Simulation summary

- yttrium zirconium nitride (YZr3N4) (Cmmm), H_i^0 center, 32-atom supercell, referenced to the pure elements: DFT (LDA) (remark: doubtful: it includes the strain energy of another functional's geometry) defect formation energy 0.76 eV